Simulation summary

tetragonal Ga2AgMg in No. 123; DFT-r2SCAN; zz component of the Ga electric-field-gradient tensor in its principal axis system: 2.42 ×10²¹ V/m²; asymmetry parameter of the electric field gradient at Ga: 0.23; magnitude of CQ(Ga): 9.99 MHz; Ga NQR frequency ν_NQR (highest line): 5.04 MHz
tetragonal Th3CeS8 in No. 139; r2SCAN shifted to the HSE06 gap; theoretical energy difference ΔE (absorption onset minus band gap): 0.17 eV; photon energy hν at the 10 per micron onset of direct absorption: 2.05 eV; direct absorption coefficient at 589 nm: 15 per μm; theoretical maximum power conversion efficiency of a 0.5 μm thick solar cell from direct absorption: 22.3 %
monoclinic PtTa2Se7 in No. 12; r2SCAN+rVV10; shear modulus: 23.6 GPa; elastic modulus: 59.1 GPa; Poisson's ratio σ: 0.25; calculated density: 8.23 g cm⁻³; B: 31.6 GPa; universal anisotropy index A^U: 4.3
tetragonal AgNi3Sr2Sb4 in No. 115; DFT-r2SCAN; average QTAIM charge of Sr: 1.40 e; average QTAIM charge of Ni: -0.32 e; average QTAIM charge of Ag: -0.28 e; average QTAIM charge of Sb: -0.39 e